A surface Pd atom (bonded to 9 Pd, and to C of the adsorbate; 0.1 Å above the adsorbate-free surface's top heavy atom; one of 2 alike) beside intact adsorbed Mo(CO)6 on clean Pd(111) (0.95 nm⁻² coverage) was studied in r2SCAN ΔSCF on r2SCAN+rVV10 geometries (remark: its lab check passed, but had no case like this; at best metastable, as a reacted form is lower), where its Pd 3d5/2 binding energy (referenced to the Fermi level, calibrated to one measured line) equals 335.90 eV, its ΔEB(Pd 3d5/2) relative to the substrate line equals 0.82 eV, its Pd 3d5/2 XPS shift due to initial-state effects, measured from the substrate's own peak equals 0.38 eV and its Pd 3d5/2 final-state shift vs. the substrate line equals 0.44 eV.